Calculated properties

the gas-phase reaction [AlMe2(OAc)]2 → 2 AlMe2(OAc) was studied in ωB97M-V//PBE0-D3(BJ) (remark: not checked against measurements), where its enthalpy change of dissociation at 298 K equals 120.5 kJ/mol, its reaction free energy at 298 K and 1 bar equals 67 kJ/mol, its reaction free energy at 500 K and 1 bar equals 28 kJ/mol and its reaction free energy at 700 K and 1 bar equals -11 kJ/mol.
the gas-phase reaction [La(OtBu)3]2 → 2 La(OtBu)3 was studied in r2SCAN-D4//PBE0-D3(BJ) (remark: not checked against measurements), where its enthalpy change of dissociation at 298 K equals 219.2 kJ/mol.
the gas-phase reaction [ScCl3]2 → 2 ScCl3 was studied in ωB97M(2)//PBE0-D3(BJ) (remark: not checked against measurements), where its enthalpy change of dissociation at 298 K equals 207.8 kJ/mol.
the gas-phase reaction [ZnI2]2 → 2 ZnI2 was studied in r2SCAN-D4//PBE0-D3(BJ) (remark: not checked against measurements), where its enthalpy change of dissociation at 298 K equals 80.3 kJ/mol.